Crystal	Case	Theory	Remark	Reaction energy (final less initial state) [eV]
a Ge dangling bond (backed by two Ge and one O) near the interface of GeO2 on Ge(001)	0.9 Å into the Ge from interface 1, total charge 0, reaction: Ge-H + NH3 → Ge-NH2 + H2	RPBE	one path at one site in one model; the bonds that change differ from those named; an end point may not be fully relaxed; may include a change elsewhere in the stack; the path dips below its start; not checked against measurements	-0.49